DFT results

Crystal  System  Functional  Remark  Ga 2p binding energy relative to the average for gallium in the defect-free film [eV]
amorphous-phase Ga2O3  Ga atom (with a share of the trapped electrons; neighbours O at 1.88, 1.96 and 2.02 Å; nearest metal Ga at 2.51 Å; 1.89 Å from the defect) at an O vacancy (charge 0; the missing O was bonded to 3 Ga; nearest metals Ga at 1.2 Å, Ga at 1.9 Å, Ga at 2.5 Å, Ga at 3.3 Å and Ga at 3.4 Å)  LAK ΔSCF on r²SCAN geometries  not checked against measurements; a learned potential made the glass; includes a lasting rearrangement of the glass  0.11
low-density amorphous InGaZnO4 (5.24 g/cm³)  Ga atom (with a share of the trapped electrons; neighbours O at 1.91, 1.92 and 1.94 Å; nearest metal Zn at 2.51 Å; 1.72 Å from the defect) at an O vacancy holding one H (charge -1; as H on metal; the missing O was bonded to 1 Ga and 2 Zn; nearest metals Zn at 1.6 Å, Ga at 1.7 Å, Zn at 2.1 Å, Zn at 2.8 Å and Zn at 3.7 Å)  HSE06 ΔSCF on r²SCAN geometries  not checked against measurements; a learned potential made the glass; it may ionize in a larger cell; metals trap two of the electrons, and in HSE06 such forms are almost never as stable as charge +1; without the cell's charged background, about 0.2 eV higher per unit of positive charge  -0.77